Calculated properties

formula  case  method  remark  electric quadrupole coupling constant C_Q of the ²H nucleus [MHz]  electric field gradient asymmetry parameter
reduced-density amorphous InGaZnO4 (ρ = 4.75 g cm⁻³)  H atom (of a hydroxyl; nearest O at 0.993 and 1.71 Å; its O has Ga at 1.87 Å (which has 4 O), In at 2.19 Å (6 O), In at 2.60 Å (5 O)) at interstitial H (charge +1; as a hydroxyl; nearest metals Ga at 2.3 Å, Ga at 2.6 Å, In at 2.7 Å, Ga at 2.9 Å and Ga at 3.1 Å)  LAK on r2SCAN geometries  such values missed their lab check, which had only other elements; a learned potential made the glass; includes a lasting rearrangement of the glass  0.210  0.09
In-Ga-Zn oxide (amorphous, 3:1:2 metal atomic ratio)  H atom (neighbours Ga at 1.56 Å (which has 3 O), Zn at 2.13 Å (4 O); nearest O at 2.59 and 2.66 Å) at interstitial H (charge -1; as H on metal; nearest metals Ga at 1.6 Å, Zn at 2.1 Å, In at 3.1 Å, Zn at 3.2 Å and In at 3.3 Å)  LAK on r2SCAN geometries  such values missed their lab check, which had only other elements; a learned potential made the glass; usually not the lowest form at this charge; includes a lasting rearrangement of the glass  0.075  0.15
In-Ga-Zn oxide (amorphous, 1:3:6 metal atomic ratio)  H atom (neighbours Ga at 1.54 Å (which has 3 O); nearest O at 2.82 and 2.87 Å) at an O vacancy holding one H (charge -1; as H on metal; the missing O was bonded to 1 In, 1 Ga and 1 Zn; nearest metals Ga at 2.1 Å, Zn at 2.3 Å, Zn at 3.1 Å, In at 3.4 Å and Zn at 3.5 Å)  HSE06 on r2SCAN geometries  such values missed their lab check, which had only other elements; a learned potential made the glass; it may ionize in a larger cell; metals trap two of the electrons, and in HSE06 such forms are almost never as stable as charge +1  0.078  0.02
In-Ga-Zn oxide (amorphous, 2:1:3 metal atomic ratio)  H atom (neighbours Zn at 1.61 Å (which has 3 O), Zn at 1.86 Å (4 O), Zn at 2.12 Å (4 O); nearest O at 2.37 and 2.40 Å) at interstitial H (charge -1; as H on metal; nearest metals Zn at 1.6 Å, Zn at 1.9 Å, Zn at 2.1 Å, Zn at 2.3 Å and Zn at 3.0 Å)  r2SCAN  such values missed their lab check, which had only other elements; a learned potential made the glass; usually not the lowest form at this charge  0.049  0.44
In-Ga-Zn oxide (amorphous, 1:3:2 metal atomic ratio)  H atom (neighbours Ga at 1.65 Å (which has 4 O), Zn at 2.05 Å (4 O); nearest O at 2.65 and 2.68 Å) at interstitial H (charge -1; as H on metal; nearest metals Ga at 1.6 Å, Zn at 2.0 Å, Ga at 2.6 Å, Ga at 2.9 Å and Ga at 3.0 Å)  HSE06 on r2SCAN geometries  such values missed their lab check, which had only other elements; a learned potential made the glass; usually not the lowest form at this charge  0.055  0.15
amorphous In-Ga-Zn oxide (In:Ga:Zn = 2:2:1)  H atom (of a hydroxyl; nearest O at 0.986 and 1.78 Å; its O has In at 2.08 Å (which has 5 O), In at 2.26 Å (6 O), In at 2.59 Å (5 O)) at interstitial H (charge -1; as a hydroxyl; nearest metals In at 2.6 Å, In at 2.6 Å, In at 2.7 Å, Ga at 2.8 Å and In at 2.8 Å)  LAK on r2SCAN geometries  such values missed their lab check, which had only other elements; a learned potential made the glass; it may ionize in a larger cell; metals trap two of the electrons, and in HSE06 such forms are almost never as stable as charge +1  0.227  0.06
amorphous-phase In2O3  H atom (neighbours In at 1.88 Å (which has 4 O), In at 2.35 Å (4 O), In at 2.42 Å (5 O); nearest O at 2.86 and 2.89 Å) at an O vacancy holding one H (charge +1; as H on metal; the missing O was bonded to 3 In; nearest metals In at 2.2 Å, In at 2.2 Å, In at 2.3 Å, In at 3.8 Å and In at 3.8 Å)  LAK on r2SCAN geometries  such values missed their lab check, which had only other elements; a learned potential made the glass  0.042  0.36
amorphous Ga2O3  H atom (neighbours Ga at 1.52 Å (which has 3 O); nearest O at 2.38 and 2.58 Å) at interstitial H (charge -1; as H on metal; nearest metals Ga at 1.5 Å, Ga at 2.9 Å, Ga at 2.9 Å, Ga at 3.0 Å and Ga at 3.0 Å)  r2SCAN  such values missed their lab check, which had only other elements; a learned potential made the glass; usually not the lowest form at this charge; includes a lasting rearrangement of the glass  0.082  0.02
indium gallium oxide (amorphous, 1 In per 1 Ga)  H atom (neighbours Ga at 1.61 Å (which has 3 O), In at 2.32 Å (5 O), In at 2.34 Å (4 O); nearest O at 2.71 and 2.82 Å) at an O vacancy holding two H (charge 0; as two H on metals; the missing O was bonded to 2 In and 1 Ga; nearest metals Ga at 1.9 Å, In at 2.1 Å, In at 2.2 Å, Ga at 3.6 Å and In at 3.7 Å)  LAK on r2SCAN geometries  such values missed their lab check, which had only other elements; a learned potential made the glass  0.074  0.22